DFT results

slab model of the tetragonal ZrO₂ (110) surface (P42/nmc, free-standing, 6 cation layers), H₂O adsorbed on both surfaces at 3 per 26 Å² each, indexed to lattice parameters 3.6, 3.6 and 5.2 Å by one-shot HSE06 on r2SCAN+rVV10 orbitals and geometries (remark: the same calculation in r2SCAN+rVV10 missed its lab check) → γ_surf (mean of both faces, relative to the crystal and free H2O at 0 K) -0.36 J/m², adsorption energy per H₂O relative to the bare film (negative if favorable) -1.183 eV
vacuum-separated HfO₂ (110) slab containing 4 cation planes and constructed from the non-centrosymmetric orthorhombic structure (space group Pca2_1), c as the polar axis, unpassivated by PBEsol on r2SCAN+rVV10 geometries (remark: not checked against measurements) → γ_surf (mean of both faces) 1.60 J/m², E_rel (reference: bulk monoclinic P21/c) 972.1 meV per cation, energy of the parent bulk crystal relative to the bulk monoclinic (P21/c) phase 60.0 meV per cation, absolute value of the vacuum-level discontinuity across the film 0.00 eV
M-phase (P21/c) Hf₀.₅Zr₀.₅O₂ (001) film with 6 layers of metal ions and vacuum on both sides, alternating Hf and Zr planes, 1 O adsorbed as peroxide on each surface per 27 Å² cell by PBEsol on r2SCAN+rVV10 geometries (remark: not checked against measurements) → γ_surf (mean of both faces, relative to the crystal and free O2 at 0 K) 1.59 J/m², formation energy relative to monoclinic P21/c bulk and gas-phase O₂ at 0 K 438.9 meV per cation, energy of the parent bulk crystal relative to the bulk monoclinic (P21/c) phase 0.1 meV per cation, energy to add oxygen from O₂ to the adsorbate-free film as peroxide, per added atom (negative if downhill) -0.056 eV, absolute value of the vacuum-level discontinuity across the film 0.32 eV